Q: What does optB88-vdW//r2SCAN+rVV10 give for the reaction Hf(OtBu)4 → Hf(OtBu)3* + OtBu* (with further changes of bonds; Hf(OtBu)4 = tetrakis(tert-butoxo)hafnium) on Cu2O(100) model of the Cu native oxide, with 5.6 bridging OH sites per nm² (1.43 nm² surface unit cell) (remark: not checked against measurements; other bonds change too)?
A: The reaction energy (from the separated reactants to the adsorbed products, with the surface annealed) is -1.47 eV.

Task: estimate the ωB97M-V/SMD//B3LYP-D4 result for the aqueous cleavage of the Ga-O bond of Ga(OH)2(H2O)-OSn(OH)3 (a cluster model of an oxide of In, Ga, Zn or Sn, such as IGZO or ITO) by HF2⁻ (3 further explicit waters, etchant at 1 mol/L, a path on which the metal first binds the new group) (remark: this method missed its lab check; the metal has fewer neighbors than in many solids, so may react far more easily than its film; the metal may hold too few waters; ωB97M-V's barriers on metals are below measured ones; forms with a further bridge, which can be much lower, were left out).
Answer: gas-phase electronic part of the Gibbs energy barrier at 25 °C -17.5 kJ/mol, continuum solvation part of the Gibbs energy barrier at 25 °C 33.0 kJ/mol, zero-point part of the Gibbs energy barrier at 25 °C 0.5 kJ/mol, thermal enthalpy part of the Gibbs energy barrier at 25 °C -3.6 kJ/mol and entropic (-TΔS) part of the Gibbs energy barrier at 25 °C 7.0 kJ/mol

Task: estimate the r2SCAN result for an extra La atom in amorphous SiO2 (charge +1, mean over cells) (remark: this method missed its lab check; a learned potential made the glass; a lower path may be missing; an electronic state is unsure; a saddle is unconfirmed).
Answer: barrier to migrate 10 Å from its lowest site 2.85 eV

Q: What does r2SCAN on r2SCAN+rVV10 geometries give for a surface Hf atom (bonded to 6 O, and to F of the adsorbate; 3.1 Å below the adsorbate-free surface's top heavy atom) beside reacted XeF2 (split into Xe (with no bond to the surface) and 2 × F (on Hf)) on amorphous HfO2 with 6.7 OH per nm² (coverage 0.84 per nm²) (remark: one small patch, and a learned potential made the glass; other products may be lower)?
A: The Bader charge of Hf (ground state) is 2.69 e and the Bader charge of Hf (with the core hole, counting its charge) is 2.85 e.

Task: estimate the HISS result for a near-interface O vacancy with both H and F added, for a-Al2O3 on a-InGaZn4O7 (depth in a-Al2O3 = 0.2 Å, relative to interface 1) (remark: one site in one model; a nearby site is lower; a lower state of another sort isn't counted; a lower structure may be missing; not checked against measurements).
Answer: passivation reaction energy (negative if exothermic) exchanging atoms with H2 molecules and F2 molecules (Fermi level at mid-gap of amorphous InGaZn4O7) -5.19 eV and passivation reaction energy (negative if exothermic) from HF (Fermi level at mid-gap of amorphous InGaZn4O7) -2.15 eV

Task: estimate the PBE0-D3(BJ) result for the gas-phase reaction MoHCl3(thf)2 → MoCl2(thf)2 + HCl (thf: tetrahydrofuran) (remark: not checked against measurements; the products need a change of spin).
Answer: activation enthalpy at 298 K (one step) 191.9 kJ/mol and activation entropy at 298 K and 1 bar (one step) 26 J/(mol K)

Q: What does RPBE//rev-vdW-DF2 give for Si/Ti-terminated Ti5Si3(0001) with additional Si adatoms on top (1.44 nm² surface supercell) (remark: not checked against measurements; at best metastable in rev-vdW-DF2; its magnetic state may differ from rev-vdW-DF2's; the program warned about an electronic state)?
A: The mean formation energy per adsorbate (19.4 per nm², against SiH4(g) and H2(g)) is 0.11 eV.

Task: estimate the ωB97M-V/C-PCM//B3LYP-D4 result for the aqueous cleavage of the Si-O bond of SiF3-OPO(OH)2 (a cluster model of phosphosilicate glass) by water (helped by H3PO4) (3 added explicit waters, c(etchant) = 1 mol/L, along the associative path) (remark: this method missed its lab check; the change with temperature is unreliable).
Answer: log10 of the Eyring rate per bond in s⁻¹ (80 °C, 1 mol/L of etchant) 8.4 and log10 of the Eyring rate per bond in s⁻¹ (160 °C, 1 mol/L of etchant) 7.0

Q: What does B2GP-PLYP-D3(BJ)//ωB97X-D3(BJ) give for the gas-phase dissociative electron attachment e⁻ + GeCp(OH) → Ge(OH)⁻ + Cp (remark: not checked against measurements)?
A: The thermochemical threshold energy at 0 K is 2.38 eV.

Q: What does r2SCAN give for substitution of Si by S at the coherent interface formed by C54 TiSi2(001) and the O-terminated (0001) surface of α-quartz SiO2 (1 solute atom/0.59 nm², supercell matching 1:1 surface cells, rotation θ = 0.1°, ε(SiO2) = -2.9%, -3.4%, with a < b < c) (remark: not checked against measurements; an idealized interface, with no sites tried inside the SiO2; the host has moments that may be an artifact; the conductor would break within itself first; the fracture surfaces are metastable; the bare oxygen-rich face may have a lower form)?
A: The free-surface segregation energy from a substitutional site in bulk TiSi2 (negative if bound) (solute on the TiSi2 fracture surface) is -2.47 eV.

Task: estimate the CCSD(T)//ωB97X-D3(BJ) result for the splitting of a free BH(NH2)2 molecule into neutral B(NH2)2 and H fragments (remark: not checked against measurements).
Answer: bond dissociation energy at 0 K 4.57 eV

Task: estimate the HSE06 result for Cu on In's site in zinc-blende InP (F-43m) (in its lowest form at each charge).
Answer: relaxation volume (charge -2, Fermi level at the valence band top) -15.8 Å³, relaxation volume (charge -2, Fermi level at the conduction band bottom) -44.2 Å³, slope of the formation energy with tensile biaxial strain in the (001) plane (charge -2, Fermi level at the valence band top) 63 meV/% and slope of the formation energy with tensile strain under uniaxial stress along [110] (charge -2, Fermi level at the valence band top) 31 meV/%